First-principles data

Compound & Symmetry & Case & Method & Remark & Result \\
\hline
2H-tungsten diselenide & - & tungsten-site iridium (IrW), 1 in 8 & DFT (PBEsol) & - & computed energy of the lowest unoccupied state relative to the highest occupied state 0.000 eV \\
chalcopyrite copper gallium telluride & - & copper-site selenium (SeCu), 1 in 16 & N12 & - & computed energy of the lowest unoccupied state relative to the highest occupied state 0.111 eV \\
Si$_7$C$_2$Ge$_5$ & C2 & silicon-site gallium (GaSi) (site 2 of 4), 14.3% Ga & HSE06 hybrid DFT & - & computed energy of the lowest unoccupied state relative to the highest occupied state 0.000 eV \\
Sn$_2$Ge$_5$Si & Pmm2 & silicon-site antimony (SbSi), 1 in 4 & DFT-LDA & - & computed energy of the lowest unoccupied state relative to the highest occupied state 0.000 eV \\
In$_4$Al$_2$NP$_5$ & Pm & phosphorus-site silicon (SiP) (site 4 of 5), 1 in 10 & HSE06 hybrid DFT & - & computed energy of the lowest unoccupied state relative to the highest occupied state 0.000 eV \\
WMoSe4 & P-6m2 & Nb substituting for W, 1 in 4 & HSE06 hybrid DFT & - & computed energy of the lowest unoccupied state relative to the highest occupied state 0.000 eV \\
In$_8$PAs$_3$Sb$_4$ & Pmm2 & indium-site cadmium (CdIn) (site 5 of 8), 6.25% Cd & DFT (PBEsol) & - & computed energy of the lowest unoccupied state relative to the highest occupied state 0.000 eV \\
MgCd$_2$Hg$_2$Te$_5$ & Cm & cadmium-site vanadium (site 2 of 2), 1 in 6 & HISS & - & computed energy of the lowest unoccupied state relative to the highest occupied state 1.324 eV; total spin magnetic moment of the cell 3 μ_B; largest atomic spin magnetic moment 2.750 μ_B \\
AuInCr4S8 & F-43m & neutral Au-on-Cr antisite, 28-atom cell & DFT (PBEsol) & doubtful: the moment doesn't fit the electron count, so bands are partly filled on this k-mesh & computed energy of the lowest unoccupied state relative to the highest occupied state 0.000 eV \\
MgHg$_6$Te$_7$ & Cm & - & HSE06 hybrid DFT & - & computed energy of the lowest unoccupied state relative to the highest occupied state 0.147 eV \\
Fe$_3$Al$_2$Si$_3$ & P-1 & silicon-site sulfur (SSi) (11-fold site), 1 in 12 & r2SCAN meta-GGA & - & computed energy of the lowest unoccupied state relative to the highest occupied state 0.079 eV \\
MgSc$_2$SnN$_4$ & Pmm2 & neutral missing scandium atom (VSc) (site 2 of 2), 32-atom cell & HSE06 hybrid DFT & - & computed energy of the lowest unoccupied state relative to the highest occupied state 0.389 eV; total spin magnetic moment of the cell 3 μ_B; largest atomic spin magnetic moment 0.687 μ_B \\
PbCdSn2Se4 & Pm & neutral Sn vacancy (site 2 of 2), 32-atom cell & HSE06 hybrid DFT & - & computed energy of the lowest unoccupied state relative to the highest occupied state 0.088 eV \\
TeAs$_2$ & P-3m1 & neutral missing tellurium atom (VTe) (3-fold site), 63-atom cell & rev-vdW-DF2 & - & computed energy of the lowest unoccupied state relative to the highest occupied state 0.000 eV \\
Si$_{13}$C & Imm2 & neutral missing silicon atom (VSi) (site 3 of 7), 28-atom cell & HSE06 hybrid DFT & doubtful: the moment doesn't fit the electron count, so bands are partly filled on this k-mesh & computed energy of the lowest unoccupied state relative to the highest occupied state 0.000 eV; total spin magnetic moment of the cell 1 μ_B; largest atomic spin magnetic moment 0.324 μ_B \\
chalcopyrite zinc germanium arsenide & - & - & optB88-vdW & - & computed energy of the lowest unoccupied state relative to the highest occupied state 0.056 eV \\
layered lithium niobite & - & niobium-site calcium (CaNb), 1 in 8 & B3PW91 & doubtful: the moment doesn't fit the electron count, so bands are partly filled on this k-mesh & computed energy of the lowest unoccupied state relative to the highest occupied state 0.000 eV; total spin magnetic moment of the cell 2.5 μ_B; largest atomic spin magnetic moment 0.510 μ_B \\
Pd3AgS4 & P42/m & - & DFT (PBEsol) & - & computed energy of the lowest unoccupied state relative to the highest occupied state 0.000 eV \\
Zr3Ge3N8 & Imm2 & neutral N vacancy (next to 3 Ge and 1 Zr), 28-atom cell & DFT (PBEsol) & - & computed energy of the lowest unoccupied state relative to the highest occupied state 0.000 eV \\
BaIn$_2$Ir$_4$Sn$_4$ & I-42m & tin-site gallium (GaSn), 1 in 12 & MS1 & - & computed energy of the lowest unoccupied state relative to the highest occupied state 0.000 eV \\
Tl$_2$InBiBr$_6$ & R3 & bromine-site tellurium (TeBr) (site 2 of 2), 1 in 18 & r2SCAN+SOC & - & computed energy of the lowest unoccupied state relative to the highest occupied state 0.000 eV \\
LaTl$_2$P$_2$S$_7$ & C2/m & neutral missing phosphorus atom (VP) (next to 4 S), 24-atom cell & DD-PBE0 & - & computed energy of the lowest unoccupied state relative to the highest occupied state 0.000 eV \\
Hf2ZrN4 & Cmcm & neutral N vacancy (next to 3 Hf and 2 Zr), 42-atom cell & AM05 & - & computed energy of the lowest unoccupied state relative to the highest occupied state 0.000 eV \\
PbCd$_3$Se$_4$ & Pm & selenium-site arsenic (AsSe) (site 1 of 4), 12.5% As & DFT-LDA & - & computed energy of the lowest unoccupied state relative to the highest occupied state 0.000 eV \\